Calculated properties

At the HLE16 level, Na3TeF in Pm-3m (at 6 GPa) shows a calculated band gap of 4.20 eV.
At the rev-vdW-DF2 level, Pt2AuCu in P4/mmm shows a calculated band gap of 0.00 eV.
According to HISS, TiNbGa2As2 in P4mm has a calculated band gap of 0.00 eV.
At the rVV10 level, LuY4 in I4/m shows a calculated band gap of 0.00 eV.
According to HSE06 hybrid DFT, YBiO4 in C2/c (using the LaBiO4 cell parameters) has a calculated band gap of 1.97 eV.
At the B3PW91 level, KNa2Bi in Fm-3m shows a calculated band gap of 0.99 eV.
When GeSb4Te7 (amorphous) is measured, the optical gap is 0.5 eV (film, optical transmission). At the B1WC level, hexagonal GeSb4Te7 in P-3m1 (remark: doubtful) shows a calculated band gap of 0.78 eV.
At the HISS+SOC level, Tl3TeCl in C2/m shows a calculated band gap of 0.75 eV.